PBEsol run on MgCd2S3 (P3m1) finished: average volume per atom = 24 Å3/atom
SevenNet-l3i5 (machine-learned potential) run on Ag2NaInBr4 (P2/m) (remark: doubtful: it relaxed to a cell whose proportions differ from the given one's by over 8%) finished: average volume per atom = 29 Å3/atom
OFR2 run on Cs2NaInH6 (Fm-3m), at 4.5 GPa finished: average volume per atom = 15 Å3/atom
PET-OMAD-S (machine-learned potential) run on Ca3BiBrCl2 (P4/mmm) finished: average volume per atom = 31 Å3/atom